{"compound": "Ba8In8O19", "space_group": "Cm, No. 8", "method": "HSE06", "computed fundamental gap including spin–orbit effects [eV]": 2.51}